Computed values

crystal, space group, functional, magnetization M [Bohr magnetons per atom]
PdCoPt2, "P4/mmm, tetragonal", WC, 0.72
NbTaCr2C4, R-3m, r²SCAN, 0.58
CoTa2O6, P42/mnm, GGA-PBEsol, 0.33
NiAgPt5, "R3m, rhombohedral", GGA-PBEsol, 0.17